Computed values

Compound; Case; Method; Remark; Effective correlation energy U_eff [eV]
N_O in low-density a-InGaZnO4 (4.75 g/cm³); O site with Zn–O = 2.06 Å and In–O = 2.07, 2.09 Å before defect formation; DD-PBE0; "a learned potential made the glass; not checked against measurements, and a related check on crystals missed; a single hole may be bound too weakly; one site in one model"; 0.58